[r2SCAN+U] ScZrMoO₆ [P4₂nm], at 600 kelvin: upper cut-off frequency enclosing 50% of the integrated spectral thermal conductivity κ(ω) for 100 nm grains = 101 cm^-1, upper cut-off frequency enclosing 90% of the integrated spectral thermal conductivity κ(ω) for 100 nm grains = 259 cm^-1
[r2SCAN with spin–orbit coupling] gallium(III) sulfide [I4₁md], mobile holes (h⁺): max. power factor/τ (T = 300 K) = 14 ×10¹⁰ W/(m K² s), max. power factor/τ (T = 600 K) = 33 ×10¹⁰ W/(m K² s), max. power factor/τ (T = 900 K) = 43 ×10¹⁰ W/(m K² s)